Calculated properties

## SnPtO4 (space group P2/m)
HSE results
remark: doubtful: it includes the strain energy of another functional's geometry
formation enthalpy: -1.1 eV/atom

## ZnNi$_{5}$ (space group R32, #155)
HSE results
calculated bandgap energy: 0.0 eV

## NpCo2Ge2 (space group I4/mmm)
r²SCAN results
remark: doubtful: the cell isn't fully relaxed
formation enthalpy: -0.4 eV/atom

## Zn$_{2}$InSb$_{2}$ (space group I4/mmm, #139), under biaxial strain of -2.4% in the (110) plane
HSE results
calculated bandgap energy: 0.0 eV